Computed values

Formula; Space group; Functional; Result
Tl2FeF6; P-1; r2SCAN+U; "number of 2p electrons per fluorine atom in filled states 5.6; fluorine 2p band centre (filled states only, Fermi level at zero) -4.25 eV"
tetragonal Y-Pt-Ga-Al compound YPt₂GaAl; I4̄m2; r2SCAN; "number of 4p electrons per gallium atom in filled states 2.3; gallium 4p band centre (filled states only, Fermi level at zero) -4.09 eV; number of 3p electrons per aluminum atom in filled states 2.1; aluminum 3p band centre (filled states only, Fermi level at zero) -4.19 eV"
Rb3HgZn2F9; P-3m1; r2SCAN; "number of 4p electrons per rubidium atom in filled states 6.0; normalized first moment of the occupied Rb 4p projected density of states about the VBM -8.19 eV; number of 5d electrons per mercury atom in filled states 9.9; normalized first moment of the occupied Hg 5d projected density of states about the VBM -4.29 eV; number of 3d electrons per zinc atom in filled states 10; normalized first moment of the occupied Zn 3d projected density of states about the VBM -3.45 eV"
AcInIO6; P312; r2SCAN; "number of 5f electrons per actinium atom in filled states 0.4; actinium 5f band centre (filled states only, Fermi level at zero) -3.89 eV; number of 5p electrons per iodine atom in filled states 1.8; iodine 5p band centre (filled states only, Fermi level at zero) -7.45 eV; number of 2p electrons per oxygen atom in filled states 4.8; oxygen 2p band centre (filled states only, Fermi level at zero) -3.91 eV"